- RbKBa4Bi2O10 (space group C2/m): HSE06 hybrid DFT mixing energy relative to KBa2BiO5 and RbBa2BiO5 in the Immm structure 0.016 meV/atom